Simulation summary

formula  method  nearest surface Rh distance from adsorbate C [Å]  r(C–C) within the adsorbate [Å]  largest C-H bond length inside the adsorbate [Å]
Rh(211) with adsorbed CH$_2$C  rev-vdW-DF2  2.00  1.44  1.12